Q: What does HSE06 give for the Ar interstitial in anatase titanium dioxide (space group #141) (remark: the guest may have taken a host atom's site)?
A: The distance from the Ar atom to its nearest neighbour, Ti (charge +2) is 2.41 Å.